When Si: silicon with 3 N added, in charge state −1, structure 81ddc7 is calculated with PBEsol, the energy from the start is -0.45 eV. When GaN: GaN with 4 H added, structure e535f4 is calculated with r2SCAN, the energy from the start is -1.88 eV.